With r2SCAN+rVV10, we obtain for a vacuum-separated Hf0.5Zr0.5O2 (110) slab containing 5 cation planes and constructed from the non-centrosymmetric orthorhombic structure (space group Pca2_1) (polar c axis, layer-by-layer Hf/Zr ordering, no adsorbates) (remark: not checked against measurements) a mean cation–anion bond length in cation layer 1 (numbered from the higher-vacuum-level side) of 2.016 angstrom, a mean cation–anion bond length in cation layer 2 (numbered from the higher-vacuum-level side) of 2.135 angstrom, a mean cation–anion bond length in cation layer 3 (numbered from the higher-vacuum-level side) of 2.135 angstrom, a mean cation–anion bond length in cation layer 4 (numbered from the higher-vacuum-level side) of 2.132 angstrom and a mean cation–anion bond length in cation layer 5 (numbered from the higher-vacuum-level side) of 2.069 angstrom.